crystal  space group  functional  result
orthorhombic Mg<sub>5</sub>Rh<sub>3</sub>  Cmmm  DFT-r2SCAN  width of hyperbolic range 0.00 eV; mean interband ε2 from 800 to 2500 nm 48
monoclinic Ir<sub>3</sub>PdGe<sub>4</sub>  Pm  DFT-r2SCAN  permittivity at 633 nm (ε1) 9.5; permittivity at 633 nm (ε2) 16
Sc2TiAl3  Imma  DFT-r2SCAN  field gradient Vzz (Ti) -0.76 ×10²¹ V/m²; field gradient's asymmetry (Ti) 0.53; quadrupole coupling size (Ti) 4.53 MHz; highest NQR line (Ti) 0.942 MHz
orthorhombic MgHf<sub>2</sub>In<sub>5</sub>  Pbam  DFT-r2SCAN  nearest neighbours (Mg–In) 3.03 Å; nearest neighbours (Hf–In) 3.08 Å
Y4Ag2InAl  R-3m  DFT-r2SCAN  mean Bader charge (Y) 1.54 e; mean Bader charge (Ag) -1.37 e; mean Bader charge (In) -1.75 e; mean Bader charge (Al) -1.67 e
cubic ScWTcOs  F-43m  DFT-r2SCAN  electrons per atom (filled shells, Sc 3d) 2.0; band centre from the Fermi level (filled shells, Sc 3d) -2.90 eV; electrons per atom (filled shells, W 5d) 4.8; band centre from the Fermi level (filled shells, W 5d) -3.52 eV; electrons per atom (filled shells, Tc 4d) 6.2; band centre from the Fermi level (filled shells, Tc 4d) -2.68 eV
CsRb2YF6  C2/m  DFT-r2SCAN  electrons per atom (filled shells, Cs 5p) 5.9; band centre from the valence band top (filled shells, Cs 5p) -4.44 eV; electrons per atom (filled shells, Rb 4p) 6.0; band centre from the valence band top (filled shells, Rb 4p) -7.11 eV; electrons per atom (filled shells, Y 4d) 1.0; band centre from the valence band top (filled shells, Y 4d) -1.23 eV
orthorhombic Ti<sub>4</sub>Mn<sub>3</sub>Pt  Pmmm  DFT-r2SCAN  sizes of spin moments (with spin-orbit coupling, Ti) 0.47 μB; net spin moment (with spin-orbit coupling) 0.84 μB per formula unit
V3Cr2Ru  P4/mmm  DFT-r2SCAN  electrons per atom (filled shells, V 3d) 3.8; band centre from the Fermi level (filled shells, V 3d) -2.01 eV; electrons per atom (filled shells, Cr 3d) 5.2; band centre from the Fermi level (filled shells, Cr 3d) -1.80 eV; electrons per atom (filled shells, Ru 4d) 7.3; band centre from the Fermi level (filled shells, Ru 4d) -3.34 eV
Sr2CuSbP  Cmc21  r²SCAN+rVV10  mean interband ε2 from 800 to 2500 nm 5.9
tetragonal TiMnPt<sub>2</sub>  P4/mmm  DFT-r2SCAN  sizes of spin moments (with spin-orbit coupling, Ti) 0.78 μB; sizes of spin moments (with spin-orbit coupling, Mn) 3.63 μB; net spin moment (with spin-orbit coupling) 2.90 μB per formula unit
triclinic Rb<sub>3</sub>H<sub>2</sub>I<sub>3</sub>  P-1  r²SCAN+rVV10  calculated least direct gap with spin-orbit coupling 4.24 eV
TiFeAs  P-62m  DFT-r2SCAN  field gradient Vzz (Ti) 1.73 ×10²¹ V/m²; field gradient's asymmetry (Ti) 0.97; quadrupole coupling size (Ti) 10.3 MHz; highest NQR line (Ti) 1.98 MHz; field gradient Vzz (Fe) -1.45 ×10²¹ V/m²; field gradient's asymmetry (Fe) 0.22
orthorhombic La<sub>2</sub>FeC<sub>4</sub>  Ibam  DFT-r2SCAN  elastic constant (C11) 183 GPa; elastic constant (C12) 93.5 GPa; elastic constant (C13) 51.9 GPa; elastic constant (C22) 164 GPa; elastic constant (C23) 46.2 GPa; elastic constant (C33) 213 GPa
rhombohedral Ir<sub>2</sub>PdSn<sub>4</sub>  R-3m  DFT-r2SCAN  electrons per atom (filled shells, Sn 5p) 2.5; band centre from the Fermi level (filled shells, Sn 5p) -3.64 eV
tetragonal Zr<sub>4</sub>Zn<sub>3</sub>Al  P4/mmm  DFT-r2SCAN  mean Bader charge (Zr) 0.98 e; mean Bader charge (Zn) -1.03 e; mean Bader charge (Al) -0.83 e
hexagonal Y<sub>3</sub>P<sub>2</sub>Te  P6<sub>3</sub>/mmc  r²SCAN+rVV10  unscreened plasma energy of free electrons 3.12 eV; least unscreened plasma energy over polarisations 0.58 eV; lowest plasmon 16.34 eV; interband onset 0.85 eV; sunlight absorbed by an opaque piece 63 %; daylight through a 10 nm film 55 %
trigonal Ti<sub>8</sub>Au<sub>2</sub>C<sub>3</sub>N<sub>3</sub>  P-3m1  DFT-r2SCAN  elastic constant (C11) 412 GPa; elastic constant (C12) 121 GPa; elastic constant (C13) 122 GPa; elastic constant (C33) 396 GPa; elastic constant (C44) 88.8 GPa; elastic constant (C14) -1.6 GPa
BiCu2O2(AsO4)  Pnma  DFT-r2SCAN  mean electron effective mass 14.00 electron masses
triclinic Rb<sub>2</sub>AuInBr<sub>6</sub>  P1  r²SCAN+rVV10  calculated band gap 2.28 eV
triclinic BaCaLaBiO<sub>6</sub>  P-1  DFT-r2SCAN  electron mass (at 10° from [110]) 0.61 m_e; electron mass (at 14° from [1−10]) 0.63 m_e; electron mass (at 9° from the normal to the ab plane) 0.75 m_e
trigonal CdInPuCl<sub>6</sub>  P-31c  r²SCAN+rVV10  distance to the next valence band of its spin 0.00 eV; distance to the valence top of the other spin 0.69 eV
orthorhombic LaNiCuZn<sub>2</sub>  Imm2  DFT-r2SCAN  electrons per atom (filled shells, La 5d) 2.6; band centre from the Fermi level (filled shells, La 5d) -2.38 eV; electrons per atom (filled shells, La 4f) 0.2; band centre from the Fermi level (filled shells, La 4f) -1.60 eV; electrons per atom (filled shells, Ni 3d) 9.0; band centre from the Fermi level (filled shells, Ni 3d) -1.71 eV
trigonal NaMg(SO<sub>4</sub>)<sub>2</sub>  P-3m1  DFT-r2SCAN  magnetisation 0.076 T; spin polarisation at Fermi level -99 %